compound; case; functional; remark; Hf 4f7/2 core ionization energy (relative to the vacuum level of the surface with no adsorbate, calibrated using one experimental peak) [eV]
bare monoclinic HfO2(001); "surface Hf atom (bonded to 5 O, and to S of the adsorbate; 0.8 Å below the adsorbate-free surface's top heavy atom) beside intact adsorbed EtSH, coverage 0.95 per nm²"; HSE06 ΔSCF on r2SCAN+rVV10 geometries; "its lab check passed, but had no case like this; the surface is metastable, as it has a lower form; its calibration, in a metal, may not carry over; at best metastable, as a reacted form is lower; less sure for a transition metal in a compound"; 22.04